Formula  Space group  Case  Method  Closest I-Ti contact [angstrom]  Closest I-C contact [angstrom]  Distance from I to the nearest ideal C lattice site (vacant) [angstrom]  I displacement from the center of the nearest Ti vacancy [angstrom]  I jump distance [angstrom]
TiC  Fm-3m  iodine diffusing interstitially, at rest I takes a site of C and pushes that atom out, at the highest saddle for diffusion in three dimensions, I next to 4 Ti and 4 C, host Ti/C displaced off the lattice sites  DFT (r2SCAN)  2.26  2.55  1.36  1.5  2.86